First-principles data

MgVI4 [R-3m], +1.2% uniaxial strain along [11-20]
functional: rVV10
remark: without LO-TO splitting
highest zone-center phonon: 265 cm⁻¹

Sc3Sb2Te [Immm]
functional: r2SCAN
density of states within about 0.4 eV of the Fermi level: 0.439 states/eV per atom

C6N4 [P2_1/c], under 1.5 GPa
functional: rVV10
volume: 13.6 Å³ per atom

sodium indium sulfide (NaInS2) [P3m1]
functional: LDA
remark: doubtful
hole mass (harmonic mean over directions): 0.689 m_e